## trigonal Ge3 S1 Se5 in P3m1, #156
rVV10 results
E$_{form}$: -0.1 eV per atom

## orthorhombic As5 Ga1 Y4 in Imm2, #44
OFR2 results
CBM effective mass: 0.63 m_e

## L12 Pd$_{3}$Cu
LDA+SOC results
remark: doubtful
average electron speed at the Fermi level: 3.110 10⁵ m/s

## monoclinic ordered K$_{0.5}$Na$_{0.5}$ZrO$_{3}$ in Cm, #8
r2SCAN results
CBM effective mass: 1.24 m_e

## tetragonal ordered Nb$_{0.25}$Ta$_{0.75}$ in P4$_{2}$/mmc, #131
PBEsol+DMFT results
long-time d-shell moment in the paramagnet (maximum over sites): 0.094 Bohr magnetons
maximum short-time (τ = 0) d-shell moment: 1.732 Bohr magnetons
mass enhancement m*/m: 1.025

## rhombohedral Ag1 As1 Sr2 in R$\bar{3}$m, #166, on the lattice of Sr2AgP
mBJ results
computed band-gap energy: 1.0 eV

## tetragonal Al1 Cu2 W1 in P4mm, #99
rSCAN results
mean atomic volume: 13 Å3/atom

## orthorhombic Au2 Ba4 O4 S4 Sr1 in Immm, #71
PBEsol results
CBM effective mass: 0.37 m_e